tetragonal CeGe2Pd2 (I4/mmm); r²SCAN; mean on-site force constant Φ_ii of Ce: 81 N/m; mean on-site force constant Φ_ii of Pd: 85 N/m; mean on-site force constant Φ_ii of Ge: 131 N/m
BiMnIn2S6 (P21/m); r2SCAN+rVV10; mean on-site force constant Φ_ii of Bi: 109 N/m; mean on-site force constant Φ_ii of Mn: 170 N/m; mean on-site force constant Φ_ii of In: 121 N/m; mean on-site force constant Φ_ii of S: 111 N/m
berthierite (FeS4Sb2); r²SCAN; mean on-site force constant Φ_ii of Fe: 71 N/m; mean on-site force constant Φ_ii of Sb: 127 N/m; mean on-site force constant Φ_ii of S: 102 N/m